CaZn$_2$Sn$_2$ in I4/mmm; PBEsol; theoretical band gap: 0.00 eV
BaCdTiSe$_4$ in P2$_1$/m, ε$_{biax}$ = +1% in the (100) plane; HSE06; theoretical band gap: 2.30 eV
NaScAg2Cl6 in R3, at 6 GPa; HSE06; theoretical band gap: 4.58 eV
CrFe$_2$Al in F$\bar{4}$3m; r²SCAN-L; theoretical band gap: 0.00 eV
S in C2/c; HSE06+D3; theoretical band gap: 3.23 eV [expt.: S (Fddd): band gap 2.5 eV]
Ba$_3$BiAs$_4$ in Immm, +1.5% strain applied along the [001] axis; HISS; theoretical band gap: 0.00 eV
ordered VS$_{0.5}$Se$_{1.5}$ in Pmm2, at the lattice parameters of Mo$_2$SSe$_3$; HSE06+D3(BJ) (remark: doubtful); theoretical band gap: 0.42 eV
Mg$_8$Ag$_6$AlIn in I4/mmm; TM; theoretical band gap: 0.00 eV
CrPd4Au3 in I4/mmm, no spin; r²SCAN; theoretical band gap: 0.00 eV
Au$_4$Ga$_4$Se$_7$Te in P3m1; r²SCAN+D3(BJ); theoretical band gap: 0.00 eV
Ga$_2$Al$_2$NAs$_3$ in P$\bar{4}$m2, ε$_{biax}$ = +2.25% in the (001) plane; PBEsol; theoretical band gap: 0.47 eV
Co$_3$RuAg$_6$Cu$_6$ in Pm; HISS; theoretical band gap: 0.00 eV